DFT results

r²SCAN predicts that LiBa2ScO4 (No. 123) has a calculated density of 4.77 g/cm^3 and a cohesive energy of the solid of 5.54 eV per atom.
In experiments on Ca2Nb2O7 (phase not stated), the density is 4.39 g/cm³. r2SCAN+rVV10 predicts that cubic pyrochlore Ca2Nb2O7 has a calculated density of 4.45 g/cm^3, a decomposition energy ΔEd (compound minus competing phases) of 41 meV per atom and a cohesive energy of the solid of 6.64 eV per atom.
r²SCAN predicts that Fe2GaO6 (No. 150) has a calculated density of 5.53 g/cm^3, a decomposition energy ΔEd (compound minus competing phases) of 148 meV per atom, a cohesive energy of the solid of 4.63 eV per atom and a density of states at the Fermi energy of 0.08 per eV per atom.
r2SCAN+rVV10 predicts that InGaAsP (No. 25) has a calculated density of 5.04 g/cm^3, a decomposition energy ΔEd (compound minus competing phases) of 52 meV per atom and a cohesive energy of the solid of 3.46 eV per atom.
In the lab, ZnV2O6 (C2) shows a density of 4.38 g/cm³ (single crystal, X-ray density). r2SCAN+rVV10 predicts that brannerite-type ZnV2O6 (No. 12) has a calculated density of 4.51 g/cm^3, a decomposition energy ΔEd (compound minus competing phases) of -13 meV per atom and a cohesive energy of the solid of 5.55 eV per atom.
r²SCAN predicts that Rh3SnB (No. 221) has a calculated density of 10.47 g/cm^3, a decomposition energy ΔEd (compound minus competing phases) of 57 meV per atom, a cohesive energy of the solid of 5.55 eV per atom and a density of states at the Fermi energy of 0.30 per eV per atom.
r²SCAN predicts that Tl2Cu2GeTe4 (No. 72) has a calculated density of 7.08 g/cm^3, a decomposition energy ΔEd (compound minus competing phases) of 49 meV per atom, a cohesive energy of the solid of 2.94 eV per atom and a density of states at the Fermi energy of 0.16 per eV per atom.
r2SCAN+rVV10 gives Cd3TeSe2 (Cc) a calculated density of 5.68 g/cm^3, a decomposition energy ΔEd (compound minus competing phases) of 7 meV per atom and a cohesive energy of the solid of 2.63 eV per atom.
r²SCAN gives CeCo4B4-type LuRh4B4 a calculated density of 10.14 g/cm^3, a decomposition energy ΔEd (compound minus competing phases) of 21 meV per atom, a cohesive energy of the solid of 6.27 eV per atom and a density of states at the Fermi energy of 0.44 per eV per atom.
In the lab, FeAs (Pnma) shows a density of 7.83 g/cm³. r²SCAN gives FeAs (P63/mmc) a calculated density of 7.20 g/cm^3, a decomposition energy ΔEd (compound minus competing phases) of 49 meV per atom, a cohesive energy of the solid of 3.82 eV per atom and a density of states at the Fermi energy of 0.51 per eV per atom.
r2SCAN+U gives Mn16SnSi15O48 (No. 1) a calculated density of 3.91 g/cm^3 and a decomposition energy ΔEd (compound minus competing phases) of 20 meV per atom.
In the lab, Lu2Ti2O7 (Fd-3m) shows a density of 7290 kg/m³, or 7.29 g/cm³. r²SCAN predicts that pyrochlore Lu2Ti2O7 has a calculated density of 7.38 g/cm^3, a decomposition energy ΔEd (compound minus competing phases) of 17 meV per atom and a cohesive energy of the solid of 7.02 eV per atom.